DFT results

rhombohedral germanium monotelluride, N in an interstitial position (Nᵢ) | HSE06 | distance from the N atom to its nearest neighbour, Ge (charge -1): 1.90 Å | distance from the N atom to its nearest neighbour, Ge (charge -3): 1.94 Å